Crystal, Space group, System, Method, Remark, Result
Co(0001) with a terrace F coverage of 1.2 nm⁻², -, "etch step *Co + *F → CoF(g) (the Co is an adatom, and takes F from the terrace), periodic surface cell, 0.84 nm² in area", transition-state theory on r²SCAN+rVV10, not checked against measurements; the products lie above the transition state, log10 of the rate constant (s⁻¹) from an intermediate at 25 °C 7.6; log10 of the rate constant (s⁻¹) from an intermediate at 250 °C 9.9; log10 of the rate constant (s⁻¹) from an intermediate at 600 °C 11.2
α-Al2O3, R-3c, "C on Al's site next to La on Al's site, charge -2, C1 symmetry, local vibrational mode: the 2nd highest of 2, mainly a stretch of O-C", r2SCAN, "its lab check passed, but had no case like this", harmonic frequency ω 947 cm-1; harmonic LVM frequency (defect carbon as ¹³C instead of ¹²C) 933 cm-1; harmonic LVM frequency with one ¹⁶O located 1.45 Å from the defect C replaced by ¹⁸O 934 cm-1
"a 2-atom Fe cluster on Si(111), with one CH3 on each top Si atom", -, unreacted with the surface, r²SCAN+rVV10, this method missed its lab check; an atom lies within the surface; the lowest form lies wholly beneath the top layer; the flat form isn't level, energy difference between heaped or upright and flat-lying structures (former minus latter) 1.32 eV
bare Cu(111), -, "band of the C-C stretch of CH bonded to two C (mixed with the bend of CH bonded to two C; the 3rd highest in wavenumber of 3 such; one mode per cell) at the reacting site after the step aniline → NHPh* + H* (aniline dissociates at a bond to H), 0.9 nm² cell", r²SCAN+rVV10, not checked against measurements; the product may have lower forms, infrared band strength per cell for out-of-plane polarisation 0.2 km/mol
dissociation of adsorbed Ir(hfac)(CO)2 into adsorbed Ir(hfac)(CO) and adsorbed CO on Ir(111) carrying 5.0 preadsorbed O atoms per nm², -, "1.61 nm² cell, hfac: hexafluoroacetylacetonate", harmonic transition-state theory on optB88-vdW//rev-vdW-DF2, "the same calculation in rev-vdW-DF2 missed its lab check on clean surfaces' barriers; may be too fast, as any rise to the separated fragments isn't counted", "log10 k_fwd (s⁻¹) at 200 °C 8.5; log10 k_fwd (s⁻¹) at 300 °C 9.3; log10 k_fwd (s⁻¹) at 400 °C 9.8; log10 of the reactive sticking probability at 300 °C, assuming no blocking by the layer 0.0"
"second transition state in the aqueous cleavage of the Si-C bond of SiF3-CH2OH (a cluster model of a low-k film, as made or after a plasma) by HF", -, "3 further explicit waters, etchant at 1 mol/L, associative path; at this point: Si-O forms, Si-C breaks and 3 H transfers", B3LYP-D4/C-PCM, -, interatomic distance r(Si-C) for the bond to the departing group 2.090 angstrom; unsigned wavenumber of the imaginary mode 1204 cm-1; Si-O distance (forming bond) 2.886 angstrom; entering group–reaction centre–leaving group angle 62 deg
"bare tetragonal SrTiO3(001), SrO-ended", -, "ordered monolayer of the thiol C6H6S (R-SH → RS* + H*, R = phenyl, H* on a surface anion), grafting density 3.3 molecules/nm², 1 per simulation cell", rev-vdW-DF2, this kind of calculation missed its lab check; such changes were mostly too negative, "surface-dipole contribution to the work function change on coating (vacuum-level step, no band bending) 2.92 eV"
CHOH adsorbate on Rh(111) predosed with 1.3 hfac per square nanometre, -, "1.57 nm² cell, hfac: hexafluoroacetylacetonate", rev-vdW-DF2, this method missed its lab check on clean surfaces, "ΔE_f (vs. CH4(g), H2O(g), H2(g)) 0.98 eV"
m-HfO2, -, "Sn incorporated on the Hf sublattice next to La incorporated on the Hf sublattice, spin-1/2 center with charge 0 and roughly C1 symmetry", PBEsol on HSE06 geometries, -, net spin magnetization summed over all Hf sites -0.01 electrons; net spin magnetization summed over all La sites 0.02 electrons; net spin magnetization summed over all O sites 1.00 electrons; net spin magnetization summed over all Sn sites 0.00 electrons
B-O bond cleavage in the borosilicate glass cluster model B(OH)F-OSi(OH)3 by two HF molecules in aqueous solution, -, "3 extra explicit H2O, [preassociated etchant] = 1 M, associative mechanism", ωB97M-V/C-PCM//B3LYP-D4, "this method missed its lab check; the change with temperature is unreliable; rough, as its top isn't a saddle; a lower path may exist", log10 of the reaction rate per bond in 1/s from the Eyring equation at 80 °C with the preassociated etchant complex at 1 M 3.9
rutile TiO2, P42/mnm, "Ru incorporated on the Ti sublattice, charge 0, spin 1, about D2h symmetry, nucleus: O with 2 Ti at 1.91 to 1.97 Å and 1 Ru at 2.00 Å, 2.0 Å from the atom with the most spin, mean of 4 alike", DD-PBE0 on HSE06 geometries, -, isotropic part of the ¹⁷O hyperfine tensor -1.34 MHz; ¹⁷O anisotropic HFCC A_aniso (A∥ = A_iso + 2A_aniso) -4.89 MHz; oxygen-17 quadrupole coupling constant (QCC) -3.72 MHz; spin density integrated over the atom's Voronoi cell 0.051 electrons
amorphous GeSe2, -, "reaction Ge-Se + H2 → Ge-H + H-Se of one molecule with one Ge-Se bond, at one 2.4 Å bond picked for a low product, with the attacked Ge bonded to 4 Se, and the leaving Se to 2 Ge at an angle of 79° to the bond, in the product", r²SCAN+rVV10, a learned potential made the glass, partial charge of the attacked germanium from Bader analysis 1.07 e; Bader effective charge of the departing Se atom -0.18 e; Bader charge on the attacking H atom of the molecule -0.25 e; Bader effective charge of the H atom that undergoes transfer -0.03 e
H2* dissociation to 2 H* on Ru(10-15) + 2.4 PhEt/nm², -, "1.69 nm² cell, PhEt: ethylbenzene", harmonic transition-state theory on rev-vdW-DF2, "this method missed its lab check on clean surfaces' barriers; getting through the layer probably has a higher barrier; no saddle, as the path falls straight to the products", "log₁₀(k_−1/s⁻¹), reverse step, per site with θ = 1 for each reacting adsorbate, T = 300 °C 1.5; log10 of the reactive sticking probability at 300 °C, assuming no blocking by the layer -1.9"
"one Sb adatom at the A step of Zn(0001), the step with a square microfacet", -, -, transition-state theory on RPBE with r²SCAN+rVV10's prefactor, the same calculation in r2SCAN+rVV10 missed its lab check on barriers, terrace hopping rate per path at 25 °C 1.2e+10 s⁻¹; terrace hopping rate per path at 100 °C 3.3e+10 s⁻¹
gaseous Nb(SH)4, -, name: tetrakis(sulfanyl)niobium, binary-encounter-Bethe (BEB) theory on G0W0 levels//ωB97X-D3(BJ), not checked against measurements, total ionization cross section at an incident electron energy of 50 eV 22.3 Å²; total ionization cross section at an incident electron energy of 70 eV 22.5 Å²; total ionization cross section at an incident electron energy of 100 eV 21.0 Å²; total ionization cross section at an incident electron energy of 200 eV 15.7 Å²; total ionization cross section at an incident electron energy of 500 eV 8.82 Å²; total ionization cross section at an incident electron energy of 1000 eV 5.24 Å²
β-Si3N4(0001) with 6.0 NH2 and 6.0 NH per nm², -, "etch step (*N)2GeF2 + HF(g) + H2O(g) → (*N)GeF3···*NH + H2O(g) (HF adding across the Ge-N back bond, with H2O as the proton's relay; once the site has reacted with 1 HF; Ge in place of the reacting Si atom; the site also has a dative bond to *NH2), 1.50 nm² cell", transition-state theory on rev-vdW-DF2//r²SCAN+rVV10, r2SCAN+rVV10 missed its lab check on barriers; a higher saddle may lie on the way, log10 of the rate constant in s⁻¹ for reaction from the adsorbed state at 25 °C -2.5; log10 of the rate constant in s⁻¹ for reaction from the adsorbed state at 250 °C 4.0; log10 of the rate constant in s⁻¹ for reaction from the adsorbed state at 600 °C 7.5
hydrogen ingress at the Ni/Si-terminated (111) face of NiSi, -, "axis order b < a < c, weakest-bound atom of the adsorbed H layer, 10.4 nm⁻² or 8 per cell, with the others on the surface, most stable site (depth ≤ 2.15 Å) to most stable site (depth 2.15–4.3 Å)", RPBE on rescaled rev-vdW-DF2 geometries, "not checked against measurements; not the effective barrier, as the route passes a lower minimum that would trap the atom", E_TS − E_IS without zero-point energy 0.84 eV
NH3-facilitated reaction of water with SiHF2-SiH3 (a silicon cluster model) that breaks the Si–Si bond in aqueous solution, -, "microsolvated by 3 extra waters, 1 mol/L etchant, associative route", DLPNO-CCSD(T)/CBS//B3LYP-D4 plus ωB97M-V/SMD solvation, this method missed its lab check, largest free energy barrier at 25 °C measured from the reactants or any preceding minimum 55.0 kJ/mol; log10 of the per-bond transition state theory rate in s⁻¹ at 25 °C in 1 M etchant 3.2
an extra Ru atom in amorphous TiSi2O6, -, "charge +3, Fermi level at mid-gap, mean over cells' lowest sites", r²SCAN+rVV10 on r²SCAN geometries, not checked against measurements; a learned potential made the glass, E_sol vs. bulk Ru 3.19 eV; solution energy relative to an isolated Ru atom -3.48 eV
the aqueous cleavage of the Zr-N bond of ZrF3-NH2 (a cluster model of the oxidised surface of a nitride of Zr) by HF2⁻, -, "3 further explicit waters, etchant at 1 mol/L, a path on which the metal first binds the new group", r²SCAN-D4/SMD//B3LYP-D4, "this method missed its lab check; the metal has fewer neighbors than in many solids, so may react far more easily than its film; the metal may hold too few waters; ωB97M-V's barriers on metals are below measured ones", largest free energy barrier at 25 °C measured from the reactants or any preceding minimum 40.4 kJ/mol; log10 of the per-bond transition state theory rate in s⁻¹ at 25 °C in 1 M etchant 5.7
a bilayer of PtSSe (Se-Pt-S from the bottom) on ZrS2 sliding from AbC AbC to AbC BcA stacking, -, "sites lettered from the bottom, anions in capitals, strained to a common lattice", optB86b-vdW, not checked against measurements; sensitive to the choice of valence shells, interlayer binding energy for AbC AbC stacking 23.05 meV/Å^2; sliding barrier starting from the AbC AbC stacking configuration 31.15 meV per unit cell; energy barrier per unit area for interlayer sliding away from AbC AbC stacking 2.716 meV/Å^2; ΔE_slide out of AbC BcA stacking 6.30 meV per unit cell; interlayer shear strength τ_s out of AbC AbC stacking 561 MPa
clean AlN(10-10), -, "reaction AsH3(g) → AsH2* + H* (dissociative adsorption; AsH2 goes to the Al atom and H to the N atom) at two top atoms that face each other across a trough (bare Al and bare N), 1.23 nm² cell", r²SCAN+rVV10, "its k-points omit Γ, so the gap may be too wide", pre-reaction HOMO level of the slab relative to E_vac -5.84 eV; lowest unoccupied energy level of the starting slab with respect to vacuum -2.42 eV
amorphous oxide with a metal composition of In:Ga:Zn = 2:1:3, -, "O atom (bonded to 2 Ga and 1 Zn at 1.84 to 2.15 Å), quenched structure 3, no defects", LAK on r²SCAN geometries, such values missed their lab check; a learned potential made the glass, ¹⁷O QCC (C_Q) -4.12 MHz
Ga-Zn-O in the amorphous phase (Ga:Zn at. ratio 1:1), -, "O atom (bonded to 2 Ga and 2 Zn at 1.88 to 2.22 Å), quenched structure 4, no defects", LAK on r²SCAN geometries, such values missed their lab check; a learned potential made the glass, ¹⁷O QCC (C_Q) -3.10 MHz